DFT results

[optB88-vdW//rev-vdW-DF2] H adatom on Mo(321) already carrying 5.4 C atoms/nm², 1.11 nm² cell (remark: the same calculation in rev-vdW-DF2 missed its lab check on clean surfaces; the surface itself rearranges; the layer rearranges into a lower form than its reference; the layer has a lower arrangement that the search missed): formation energy referenced to gas-phase H2 = -0.96 eV, adsorption energy penalty vs. the clean surface (positive = weaker binding) = -0.21 eV
[r2SCAN+rVV10//rev-vdW-DF2] H* on Ru(10-15) with 5.9 pre-adsorbed C2H5* per nm², 1.35 nm² cell (remark: the same calculation in rev-vdW-DF2 missed its lab check on clean surfaces; the layer rearranges into a lower form than its reference; the search may have missed a lower arrangement of the layer): formation energy referenced to gas-phase H2 = -0.72 eV, adsorption energy penalty vs. the clean surface (positive = weaker binding) = 0.04 eV
[hybrid DFT (HSE06)] +2 charged peroxide defect (self-trapped holes) in amorphous InGaZnO4 with a low density of 5.24 g cm⁻³, on atoms within a few Å of an O site at the top of the valence band, originally bonded to Zn at 1.83 Å, Zn at 1.90 Å, In at 2.11 Å, Fermi level at the conduction band minimum, against the perfect film (remark: a learned potential made the glass; not checked against measurements, and a related check on crystals missed; one site in one model): formation energy of the defect in the +2 charge state = 4.24 eV